First-principles data

At the r2SCAN+rVV10 with HSE06 band edges level, I41/amd Sn(110) on R-3m GaGeTe(0001) (remark: this method failed a lab check: a barrier's change between two metals on one substrate) shows an n-type Schottky barrier of 0.49 eV and a p-type Schottky barrier of 0.31 eV.
At the dielectric-dependent PBE0 level, a-Nd0.7Al0.3O1.5/4H-SiC (remark: a learned potential made the glass; 4f levels left out) shows a calculated insulator band gap of 5.719 eV.
At the r2SCAN level, oxygen in hexagonal close-packed cobalt at 450 K shows a GB segregation energy at the energetically preferred site of -0.650 eV and a volume change per solute atom of 9.749 Å^3.
At the HSE06 level, Be in place of Ga at the interface of Pt(001) on GaN(0001) (1.42×10¹⁴ per cm²) (remark: the reference site may not be converged; a lone dopant may differ; an idealized interface; the same calculation in r2SCAN failed its lab check on Si and Ge) shows a bulk-to-interface segregation energy ΔE_seg (GaN bulk reference) of -0.87 eV.